Formula	Symmetry	Case	Method	ΔE_sub [eV]
monoclinic CaBiS2Cl	C2/m, no. 12	Sb_Bi, 1 in 6	r²SCAN	0.32
orthorhombic Ba5In2Sn	Fmmm, no. 69	Sb_Sn, 1 in 4	optPBE-vdW	-1.02